First-principles data

## amorphous indium-gallium oxide (1:5 In:Ga), O atom (bonded to 1 In and 2 Ga; 3.37 Å from the defect) at an O vacancy (charge +2; the missing O was bonded to 3 Ga; nearest metals Ga at 2.2 Å, Ga at 2.3 Å, Ga at 2.3 Å, Ga at 3.4 Å and In at 3.4 Å)
r²SCAN results
remark: not checked against measurements; a learned potential made the glass; without the cell's charged background, about 0.2 eV higher per unit of positive charge; with the core hole its sign may differ
O 1s binding energy shift in the initial-state approximation, relative to the O mean in the pristine film: -0.56 eV
initial-state chemical shift of the O 1s XPS binding energy from the same atom's defect-free value: 0.19 eV

## orthorhombic (Pca2_1) Hf0.5Zr0.5O2(001) ferroelectric capacitor with O-terminated RuO2(100) electrodes at zero bias, 10 cation planes thick, ordered alloy, rutile RuO2 strained to fit the film, abrupt single-domain model, polarization counted from cubic fluorite
PBEsol on r2SCAN+rVV10 geometries results
remark: the same calculation in r2SCAN+rVV10 missed its lab check; sensitive to spin; includes any change in the interface's bonding
n-type SBH difference between polarization states (away from minus toward the electrode): 1.47 eV